Computed values

When the AgInSn(11-20) surface in P3m1, No. 156 (3.5 Å film) is calculated with DFT-LDA, the DOS within ~0.2 eV of EF is 0.771 states/eV per atom.
When the B2 PtAl(110) surface in Pm-3m, No. 221 (8.7 Å film) is calculated with DFT-LDA, the WF is 4.78 eV.
When I substituting for S (site 3 of 6) in ZrMoS3Te in P3m1, No. 156 (5.56% I) is calculated with PBE+D3(BJ), the DOS within ~0.4 eV of EF is 0.240 states/eV per atom.
When the beta-SrSi2(110) surface (7.8 Å film) is calculated with r²SCAN, the DOS within ~0.2 eV of EF is 0.463 states/eV per atom.
When the (101) surface of Bi2O2Te in I4/mmm (3.8 Å film) is calculated with GGA-PBEsol, the average nearest-neighbor distance ⟨dNN⟩ is 2.305 Å, the z_max − z_min of the slab's atomic positions is 1.928 Å and the shortest nearest-neighbor distance is 2.107 Å.
When Si substituting for Ga in GaAlO3 in R3c, No. 161 (1 in 8) is calculated with GGA-PBE (remark: doubtful: it includes the strain energy of another functional's geometry), the substitution energy is 0.62 eV.
We ran GGA-PBEsol on Ni substituting for Fe in Co2FeSi in Fm-3m (1 in 8) and found that its unit cell dimension a is 5.540 Å, its average distance from the impurity site to the 8 nearest atoms is 2.448 Å and its relative variation of the volume per atom is -0.458 %.
We ran Stillinger-Weber (force field) on Hg8SeS3Te4 in P3m1 and found that its cell volume per atom is 29.5 Å³ per atom.
When a neutral Pb self-interstitial in SrCa6Pb in P4/mmm, No. 123 (32-atom cell) is calculated with GGA-PBE, the DOS within ~0.4 eV of EF is 0.818 states/eV per atom.
When a neutral Re vacancy in VReB4 in P-6m2 (24-atom cell) is calculated with GGA-PBEsol, the mean outward displacement of first-shell atoms from the defect site is 0.020 Å and the maximum host-atom displacement is 0.033 Å.
When HfTiNbN3 in C2, No. 5 is calculated with SCAN, the DOS within ~0.4 eV of EF is 0.358 states/eV per atom.
When the (100) surface of beta-MnO2 in P42/mnm (8.9 Å film) is calculated with GGA-PBE (remark: not the ground state), the DOS within ~0.2 eV of EF is 0.276 states/eV per atom and the maximum site-projected spin moment is 2.468 μ_B.
We ran r²SCAN on the TaSi3C4(11-20) surface in P3m1, No. 156 (7.8 Å film) and found that its DOS within ~0.2 eV of EF is 0.150 states/eV per atom.
We ran PBE+D3(BJ) on As substituting for Se (next to 3 Bi) in MnBi2Se2Te2 in P1, No. 1 (1 in 8) and found that its unit cell dimension a is 4.093 Å, its unit-cell edge length b is 4.153 Å, its unit-cell edge length c is 13.22 Å, its average distance from the impurity site to the 3 nearest atoms is 2.822 Å and its relative variation of the volume per atom is -1.002 %.
When a slab cut parallel to the (001) plane of NiO (about 8 Å thick, with Mg for the outermost Ni) is calculated with WC, the WF is 3.37 eV.
When a neutral P-on-Al antisite (next to 3 As and 1 P) in Al3PAs2 in P3m1, No. 156 (under +1.2% of biaxial strain in the (0001) plane ({111} on the underlying cubic axes), 24-atom cell, from the pure elements) is calculated with DFT-LDA (remark: doubtful: it includes the strain energy of another functional's geometry), the defect formation energy is 2.46 eV.
We ran SevenNet-l3i5 (machine-learned potential) on the (110) surface of TiRuNiAl in P4mm (10.7 Å film) and found that its specific surface energy is 1.59 J m-2.
When a neutral W self-interstitial in W2S3Te in P3m1, No. 156 (24-atom cell) is calculated with PBE+D3(BJ), the maximum host-atom displacement is 1.028 Å.
We ran GGA-PBE on the TaW2Mo2(110) surface in I4/mmm, No. 139 (9.0 Å film) and found that its DOS within ~0.2 eV of EF is 0.751 states/eV per atom.
Measurements on CrO3 (Ama2) find an optical gap of 2.0 eV. When CrO3 in Ama2, No. 40 is calculated with HSE, the calculated largest eigenvalue gap in the neighborhood of the Fermi level is 3.281 eV and the calculated energy separation between the highest filled and lowest empty states is 3.281 eV.
When Ba2RuSnO6 in Fm-3m, No. 225 is calculated with DFT-LDA, the formation energy from the elements is -2.29 eV atom⁻¹.
We ran WC on the Cu4TiS4(001) surface in I-42m, No. 121 (10.5 Å film) (remark: doubtful: it includes the strain energy of another functional's geometry) and found that its specific surface energy is 0.33 J m-2.
When TiO2 (rutile, P42/mnm) is measured, the mean surface energy is 2.2 J/m² (surface enthalpy). When the (001) surface of TiO2 in Pnma (4.5 Å film) is calculated with GGA-PBE (remark: doubtful: it includes the strain energy of another functional's geometry), the specific surface energy is 0.65 J m-2.
We ran GGA-PBEsol on TiTaC2 in R-3m, No. 166 and found that its DOS within ~0.2 eV of EF is 0.292 states/eV per atom and its ⟨vF⟩ is 6.787 10⁵ m/s.
When luzonite-type InGa3N4 is calculated with GGA-PBE, the bulk modulus B0 is 156 GPa.
We ran r²SCAN on a neutral Y-on-Ta antisite in M'-YTaO4 (24-atom cell, from the pure elements) and found that its defect formation energy is 4.19 eV.
We ran GGA-PBEsol on Sn substituting for Ti in Ba2ZrTiO6 in P4mm, No. 99 (1 in 4) (remark: doubtful) and found that its substitution energy is 4.46 eV.
We ran GGA-PBE on the HfWO4(001) surface in P21/c, No. 14 (5.1 Å film) and found that its electron affinity is 3.31 eV.
Experiment gives undoped SiO2 (quartz, P3121) a band gap of 9.0 eV (approximate). We ran r2SCAN+D3(BJ)-ATM on a neutral O vacancy defect in quartz (SiO2) in P3221, No. 154 (27-atom cell) and found that its calculated largest eigenvalue gap in the neighborhood of the Fermi level is 5.944 eV and its calculated energy separation between the highest filled and lowest empty states is 5.944 eV.
When a neutral S vacancy defect (next to 3 Ta) in TaMoS2Se2 in P3m1, No. 156 (under -1.5% of biaxial strain in the (0001) plane, 24-atom cell) is calculated with PBE+D3(BJ), the mean outward displacement of first-shell atoms from the defect site is -0.080 Å and the maximum host-atom displacement is 0.100 Å.
When Sn substituting for Ga in AlGa3Sb4 in P-43m, No. 215 (1 in 12) is calculated with MACE-MPA-0 (machine-learned potential), the substitution energy is 0.50 eV.
When the Pd3Zn(0001) surface in P63/mmc, No. 194 (4.5 Å film) is calculated with PET-OMAD-S (machine-learned potential), the specific surface energy is 1.48 J m-2.